Simulation summary

compound, space group, case, method, remark, result
Mn₂RuC₆As₆, "P3̄1m, trigonal", -, WC, not the ground state, orientationally averaged effective hole mass (harmonic average) 1.297 m_e; maximum site-projected spin moment 3.937 μB
ordered Hf₀.₅Zr₀.₅CoAuZn, "P4̄m2, tetragonal", -, r²SCAN, -, electronic density of states near the Fermi level (within about 0.2 eV) 0.295 states/eV per atom; degree of spin polarisation around EF 35.63 %; maximum site-projected spin moment 1.721 μB
Mn₂AlB₂ MAB phase, -, uniaxial strain ε = -1% along [001], HSE, -, net magnetic moment μ 0.20 μ_B/atom
NaBiHf₂O₆, "C2/m, monoclinic", -, mBJ, -, conduction-band effective mass 2.44 m_e
TaVSi2As2, P4mm, "+3.6% biaxial strain in the (110) plane, other dimensions held", PET-OMAD-S (machine-learned potential), -, strain energy Es 43.85 meV atom⁻¹; ⟨σ∥⟩ (tension positive) 11.92 GPa
Mg4MnSTe4, I-4, -, r²SCAN, -, maximum site-projected spin moment 4.389 μB
Pb₂In₂S₃Po₂, "P3̄m1, trigonal", "(0001) biaxial strain, ε = +2.4%", BEEF-vdW, doubtful: the gap is so narrow that the bands may be crossed or inverted, calculated direct band gap 0.106 eV
TiMoMn4, F-43m, -, HSE, -, electronic density of states near the Fermi level (within about 0.2 eV) 0.690 states/eV per atom
MgZrF₆, "P4/mmm, tetragonal", "ordered, space group P4/mmm, 67% unlike pairs", r2SCAN+SOC, doubtful: it includes the strain energy of another functional's geometry, energy relative to the ordered Fm3̄m structure 87.72 meV atom⁻¹
CuOF, "C2/m, monoclinic", keeping the AgOF lattice, r²SCAN, -, maximum site-projected spin moment 0.444 μB
Sr₅Bi₂OTe, "P4/mmm, tetragonal", under 3 GPa, PET-OMat-S (machine-learned potential), -, atomic volume 31.7 Å3/atom
Sr2Pt4AgSb3, P-4m2, -3% uniaxial strain along [001], OFR2, -, calculated electronic band gap 0.00 eV